Calculated properties

r²SCAN gives Cu<sub>2</sub>GeO<sub>3</sub> [Imm2, No. 44] a reflectance (450 nm) of 19 %, a reflectance (550 nm) of 18 %, a reflectance (633 nm) of 18 % and a reflectance (650 nm) of 18 %.